Calculated properties

The Se interstitial in Hf$_{2}$MoC$_{3}$ (P$\bar{3}$m1) was studied in DFT-r2SCAN, where its change of the cell's net moment with one Se atom added equals 0.00 μB.